DFT results

When the (100) surface of YInV2O8 (space group I-4m2) (10.5 Å film) is calculated with DFT-HSE06, the surface energy is 0.49 J/m².